DFT results

Within PBEsol, the (111) surface plane of cubic Na-Pb compound NaPb3 (No. 221) (16.8 Å film) is found to have a nearest-neighbor distance averaged over all atoms of 3.321 Å, a slab thickness between the outermost nuclei of 14.41 Å and a shortest interatomic distance of 3.267 Å.
The (10-10) surface plane of trigonal Pt-Zn-Sn compound PtZnSn2 (No. 164) (3.8 Å film) was studied in PBE, where its nearest-neighbor distance averaged over all atoms equals 2.656 Å, its slab thickness between the outermost nuclei equals 1.999 Å and its shortest interatomic distance equals 2.616 Å.
The (0001) surface plane of rhombohedral Zr3CN (No. 148) (21.1 Å film) was studied in PBEsol, where its nearest-neighbor distance averaged over all atoms equals 2.225 Å, its slab thickness between the outermost nuclei equals 19.55 Å and its shortest interatomic distance equals 2.083 Å.
Within PBEsol, the (110) surface of half-Heusler MgCuBi (F-43m) (11.2 Å film) is found to have a nearest-neighbor distance averaged over all atoms of 2.682 Å, a slab thickness between the outermost nuclei of 9.294 Å and a shortest interatomic distance of 2.543 Å.
The (010) surface of Mo2C (Pbcn) (12.1 Å film) was studied in PBE, where its nearest-neighbor distance averaged over all atoms equals 2.083 Å, its slab thickness between the outermost nuclei equals 10.71 Å and its shortest interatomic distance equals 2.024 Å.
The (110) surface plane of tetragonal yttrium scandium indium nitride (Y2Sc2InN5) (No. 107) (4.7 Å film) was studied in PBEsol, where its nearest-neighbor distance averaged over all atoms equals 2.189 Å, its slab thickness between the outermost nuclei equals 2.435 Å and its shortest interatomic distance equals 2.045 Å.
A sheet of MnFeTe2 (P-4m2) (1 layer) was studied in rev-vdW-DF2, where its nearest-neighbor distance averaged over all atoms equals 2.567 Å, its vertical height h between the lowest and highest atoms equals 3.663 Å and its a-axis lattice constant equals 3.619 Å.
Within LDA, the (001) surface plane of ZrSi2-type HfGe2 (5.6 Å film) is found to have a nearest-neighbor distance averaged over all atoms of 2.614 Å, a slab thickness between the outermost nuclei of 3.899 Å and a shortest interatomic distance of 2.498 Å.
The (010) surface of CuGaSSe (Cc) (11.5 Å film) was studied in PBEsol, where its nearest-neighbor distance averaged over all atoms equals 2.279 Å, its slab thickness between the outermost nuclei equals 10.21 Å and its shortest interatomic distance equals 2.180 Å.
Within PBE+D3(BJ), a nanosheet of trigonal WSTe (No. 164) (3 layers) is found to have a nearest-neighbor distance averaged over all atoms of 2.524 Å, a vertical height h between the lowest and highest atoms of 16.42 Å and a mean interlayer d-spacing of 6.504 Å.
The (11-20) surface plane of h-BN-type MgO (8.7 Å film) was studied in PBEsol, where its nearest-neighbor distance averaged over all atoms equals 1.990 Å, its slab thickness between the outermost nuclei equals 6.991 Å and its shortest interatomic distance equals 1.971 Å.
The (100) surface plane of tetragonal strontium copper arsenide (SrCu2As2) (No. 139) (6.2 Å film) was studied in r2SCAN, where its nearest-neighbor distance averaged over all atoms equals 2.546 Å, its slab thickness between the outermost nuclei equals 4.595 Å and its shortest interatomic distance equals 2.374 Å.